MnSbO(BO3) (Pnma) / r2SCAN+U / modulus of rigidity: 35 GPa / E: 89 GPa
alpha-Zn2V2O7 (C2/c) / DFT (r2SCAN) / modulus of rigidity: 32 GPa / E: 81 GPa
monoclinic Sn4FeCd5Mg2O16 (C2) / r2SCAN+U / modulus of rigidity: 48 GPa / E: 128 GPa
rhombohedral TiYSr3O6 (R-3c) / DFT (r2SCAN) / modulus of rigidity: 64 GPa / E: 160 GPa
orthorhombic Nb6BaK5O18 (Immm) / DFT (r2SCAN) / modulus of rigidity: 121 GPa / E: 300 GPa
tetragonal Al6Rh4FeLi (P4/mmm) / DFT-PBEsol / modulus of rigidity: 104 GPa / E: 261 GPa
hexagonal VCsF3 (P63mc) / r2SCAN+U / modulus of rigidity: 25 GPa / E: 65 GPa
orthorhombic HfCr2GeSe6 (Fdd2) / DFT (r2SCAN) / modulus of rigidity: 35 GPa / E: 84 GPa
orthorhombic SiCN2 (Pmn21) / DFT (r2SCAN) / modulus of rigidity: 151 GPa / E: 366 GPa
orthorhombic IrGe (Pnma) / DFT (r2SCAN) / modulus of rigidity: 70 GPa / E: 186 GPa
triclinic LiCoPO5H (P-1) / r2SCAN+U / modulus of rigidity: 81 GPa / E: 197 GPa
trigonal MgSb2Te4 (P-3m1) / r2SCAN+rVV10 / modulus of rigidity: 10 GPa / E: 27 GPa